formula & case & method & remark & binding energy (positive if they attract) (v_Hf(-4) + H_i(-1) → v_Hf–H_i(-5)) [eV] \\
\hline
m-hafnium dioxide & Hf vacancy defect paired with an interstitial H atom & hybrid DFT (HSE06) & the host may rearrange around v_Hf–H_i(-5); v_Hf–H_i(-5) may not be converged; v_Hf(-4) may not be converged & 0.02 \\